Calculated properties

gas-phase negative-ion formation process BeCl + e⁻ → Cl⁻ + Be
functional: CCSD(T)//ωB97X-D3(BJ)
remark: not checked against measurements
E<sub>th</sub> (thermochemical, 0 K): 0.31 eV

β-Si<sub>3</sub>N<sub>4</sub>, C on the Si site, charge state q = 0
functional: GGA-PBEsol
remark: its small supercell probably lowers the symmetry
minimum principal value of the onsite force-constant tensor Φ<sub>ii</sub> of the carbon atom: 24.3 eV/Å²
middle eigenvalue of the on-site force-constant matrix of C: 25.9 eV/Å²
on-site spring constant k<sub>max</sub> of carbon in the direction of greatest stiffness: 27.6 eV/Å²

dried amorphous SiO2, with strained, exposed Si and 1.4 free OH per nm², reaction O-H* + HfCl4 → O-HfCl3* + HCl (first ligand exchange), 1.45 nm² surface cell
functional: r2SCAN+rVV10
remark: one patch of a glass that a learned potential made
r(Hf-O), bond formed, in the product geometry: 1.90 Å

amorphous InGaZnO4 (cooled at 270 K/ps), Zn atom (bonded to 5 O; 2.52 Å from the defect) at interstitial H (charge +1; as a hydroxyl; nearest metals Ga at 2.3 Å, Zn at 2.5 Å, Zn at 2.7 Å, In at 2.8 Å and In at 3.5 Å)
functional: HSE06 on r2SCAN geometries
remark: such values missed their lab check; a learned potential made the glass; includes a lasting rearrangement of the glass
⁶⁷Zn quadrupole coupling constant (C_Q): 24.0 MHz

Al(N(CH<sub>3</sub>)<sub>2</sub>)(C<sub>2</sub>H<sub>5</sub>) adsorbed on Al-terminated Al<sub>3</sub>Ta(110)
functional: rev-vdW-DF2
adsorption-induced work function change at a coverage of one adsorbate per 1.4 nm²: -0.39 eV
upper end of the adsorbate's harmonic vibrational spectrum: 2974 cm^-1

hydroxylated monoclinic HfO<sub>2</sub>(-111) surface (2.3 terminal OH/nm², 2.3 bridging OH/nm²), surface Hf atom (bonded to 6 O, and to O of the adsorbate; 1.7 Å below the adsorbate-free surface's top heavy atom) beside adsorbed atomic O, surface coverage 0.76 nm⁻²
functional: r2SCAN on r2SCAN+rVV10 geometries
atoms-in-molecules (AIM) charge on Hf in the ground state: 2.65 e
final-state partial charge on Hf from Bader analysis, including the charge of the core hole: 2.79 e

trisilylamine adsorbed on Ge(100)-(2×1), with one H on each dimer atom, coverage 0.78 per nm², intact
functional: r2SCAN+rVV10
net Bader charge of the adsorbate: -0.02 e
adsorption-induced vacuum level shift: 0.00 eV

one F atom replacing one O atom in amorphous In-Ga-Zn oxide (In:Ga:Zn atomic ratio 1:3:6), O site, original bond lengths 1.79 Å (Ga), 1.90 Å (Zn), 2.00 Å (Zn)
functional: HSE06 (relaxed in HSE06)
remark: a learned potential made the glass; not checked against measurements; one site in one model; a lower form of another sort isn't counted
charge-state transition level (1-/1+) under the CBM: -0.42 eV

Mo(110) with one threefold-site O atom per two top-layer Mo atoms (2×1 periodicity), N atom (bonded to 2 H and N, and to Mo of the surface; one of 2 alike) of intact adsorbed N2H4, surface coverage 0.89 nm⁻²
functional: r2SCAN on r2SCAN+rVV10 geometries
atoms-in-molecules (AIM) charge on N in the ground state: -0.86 e
final-state partial charge on N from Bader analysis, including the charge of the core hole: -0.99 e
Bader electron gain ΔN of the adsorbate in response to core ionization (overestimates the transferred charge): 0.54
spread of initial-state N 1s binding-energy shifts over like sites (maximum minus minimum): 0.22 eV

Cl-terminated Si(111), reaction AsH3(g) + Cl* → AsH2* + HCl(g) (exchange with a surface group; the two bonds swap partners) at a surface Si atom, 1.15 nm² supercell
functional: transition-state theory on HSE06-D3(BJ)//r2SCAN+rVV10
remark: not checked against measurements
log_10 r for barrier crossing from the gas phase (r in s⁻¹ per unoccupied site, p = 1 Torr, T = 400 °C): -14.5
log_10 r for barrier crossing from the gas phase (r in s⁻¹ per unoccupied site, p = 1 Torr, T = 600 °C): -10.6
log_10 r for barrier crossing from the gas phase (r in s⁻¹ per unoccupied site, p = 1 Torr, T = 800 °C): -8.2
log_10 r for barrier crossing from the gas phase (r in s⁻¹ per unoccupied site, p = 1 Torr, T = 1000 °C): -6.5
decadic logarithm of the unimolecular rate constant (s⁻¹) for reaction of the adsorbed complex at 400 °C: -6.9

a free-standing (10-10) film of 13 cation layers cut from α (corundum, R-3c) Al2O3, indexed on a 4.8 × 4.8 × 13.0 Å cell, bare
functional: PBEsol on r2SCAN+rVV10 geometries
remark: not checked against measurements
E<sub>surf</sub> (mean of both faces): 2.29 J/m2
energy relative to the bulk α (corundum, R-3c) phase: 339.0 meV per cation
magnitude of the vacuum potential step across the slab: 0.00 eV

clean ruthenium (0001) surface, ordered monolayer of the alcohol C8H18O (R-OH → RO* + ½ H2, R = octyl)
functional: r2SCAN+rVV10 on rev-vdW-DF2 geometries
remark: this kind of calculation missed its lab check
molecular areal density of lowest energy per molecule (candidates 3.97, 4.54 and 5.29): 4.54 molecules/nm²

O-substituted wurtzite AlN (anion-site fraction 6.25%) with compensating cation vacancies (cation-site fraction 2.08%), (0001) film under +2% biaxial epitaxial strain, Al<sub>47</sub>N<sub>45</sub>O<sub>3</sub> cell
functional: GGA-PBEsol
remark: not checked against measurements
ε<sub>11</sub>^S (static, ⊥ c): 8.37
κ<sub>33</sub> (static, fixed strain): 10.64

amorphous In-Zn-O with In:Zn = 1:3, O atom (bonded to 3 In and 1 Zn; 3.31 Å from the defect) at interstitial H (charge -1; as H on metal; nearest metals Zn at 1.8 Å, Zn at 1.9 Å, In at 2.1 Å, Zn at 2.9 Å and Zn at 3.0 Å)
functional: LAK on r2SCAN geometries
remark: such values missed their lab check; a learned potential made the glass; usually not the lowest form at this charge; the sign means little, as η is near 1
NQCC C_Q for ¹⁷O: 1.39 MHz

ScCu<sub>4</sub>Sn (space group F-43m), crystal structure from r2SCAN
functional: LAK + Boltzmann transport with a constant relaxation time
remark: the same calculation in r2SCAN missed its lab check on Hall coefficients for a constant mean free path; the lattice has imaginary phonons at 295 K in one or more functionals
ordinary low-field Hall coefficient R<sub>H</sub> at 295 K (negative for electrons): -3.88 ×10⁻¹⁰ m³/C

isolated He⁰–Mn⁰ atom pair, lowest-energy state found, separate α and β spatial orbitals
functional: scalar-relativistic r2SCAN
excess of α over β electrons at an interatomic distance of 0.05 Å: 3
excess of α over β electrons at an interatomic distance of 0.07 Å: 3
excess of α over β electrons at an interatomic distance of 0.1 Å: 3
excess of α over β electrons at an interatomic distance of 0.125 Å: 3
excess of α over β electrons at an interatomic distance of 0.15 Å: 3
excess of α over β electrons at an interatomic distance of 0.2 Å: 3

BN (space group P63mc), extrinsic stacking fault on (0001), repeated every 53 Å
functional: r²SCAN
remark: not checked against measurements
calculated band-gap shrinkage: 0.246 eV
valence band maximum relative to that of the perfect crystal: 0.005 eV
conduction band offset relative to the perfect crystal (positive upward): -0.241 eV

amorphous In-Zn oxide (In:Zn = 2:1), O atom (bonded to 2 In and 1 Zn; 2.97 Å from the defect) at interstitial H (charge -1; as H on metal; nearest metals In at 1.9 Å, In at 2.1 Å, In at 3.6 Å, In at 3.7 Å and In at 3.8 Å)
functional: r²SCAN
remark: such values missed their lab check; a learned potential made the glass; usually not the lowest form at this charge
NQCC C_Q for ¹⁷O: 4.95 MHz
EFG asymmetry parameter η: 0.52

Ga,F-codoped polar orthorhombic Hf<sub>0.5</sub>Zr<sub>0.5</sub>O<sub>2</sub> (Pca2₁) with Ga on 6.25% of cation sites and F on 3.12% of anion sites, zero stress, one Hf<sub>15</sub>Zr<sub>15</sub>Ga<sub>2</sub>O<sub>62</sub>F<sub>2</sub> SQS supercell, coherent switching, oxygen moving across the cation planes, Pbcm pathway
functional: HSE06 on r2SCAN+rVV10 geometries
calculated E<sub>gap</sub> (at the transition state): 5.66 eV

OH/4H-SiC(0001) (one OH on every first-layer Si), reaction O-H* + Hf(NMe2)4 → O-Hf(NMe2)3* + HNMe2 (with further changes of bonds; Hf(NMe2)4 = tetrakis(dimethylamido)hafnium), A = 0.98 nm², P = 10 Pa
functional: transition-state theory on HSE06-D3(BJ)//r2SCAN+rVV10
remark: r2SCAN+rVV10 missed its lab check on sticking probabilities; no saddle was found; on the hexagonally stacked one of this polytype's two terraces
log10 of the reactive uptake coefficient at 250 °C: -1.4

bare m-ZrO<sub>2</sub>(-111) surface, surface Zr atom (bonded to 6 O, and to O of the adsorbate; 1.3 Å below the adsorbate-free surface's top heavy atom; one of 2 alike) beside reacted acetylacetone (enol) (split into C5H7O2 (on Zr) and H (on O)), surface coverage 0.75 nm⁻²
functional: HSE06 ΔSCF on r2SCAN+rVV10 geometries
remark: its lab check passed, but had no case like this; other products may be lower; less sure for a transition metal in a compound
XPS chemical shift of Zr 3d5/2 from the substrate component: 0.11 eV

HfZrO<sub>4</sub> (space group Pc), La on the Zr site, polar orthorhombic phase, Hf and Zr in alternate (001) planes, charge +1, spin 1, about C1 symmetry, nucleus: Zr with 7 O at 2.02 to 2.28 Å, 6.76 Å from the atom with the most spin
functional: HSE
remark: a lower, rearranged state exists; the defect's images may have set the spin's place; the isotropic part is numerically unsure by about 3 MHz; the isotropic part lacks core polarization
⁹¹Zr principal hyperfine coupling constant of smallest magnitude: 7.41 MHz
intermediate-magnitude principal value of the ⁹¹Zr hyperfine tensor: 8.38 MHz
A(⁹¹Zr) principal value (largest in magnitude): 8.94 MHz

Ni<sub>2</sub>Si (space group Pnma), vacancy-mediated Ni self-diffusion jump, diffusion step of 2.56 Å between Ni sites, from 4c (closest atom Si, 2.32 Å away) to 4c (closest atom Si, 2.29 Å away), displacement -0.13, 0, -0.35 in lattice coordinates
functional: RPBE + a wind-force scattering model
remark: the same calculation in r2SCAN missed its lab check; its sign is often wrong in transition metals
electron-wind coefficient K = Z*<sub>wind</sub> ρ for current along the jump (negative for a push along the electron flow): -232 μΩ·cm

W(C2H5)F4 adsorbed on W(110)
functional: RPBE//rev-vdW-DF2
remark: the same calculation in rev-vdW-DF2 missed its lab check; some starts fell apart, so it may be short-lived
formation energy relative to W(s), CH<sub>4</sub>(g), HF(g) and H<sub>2</sub>(g): -1.01 eV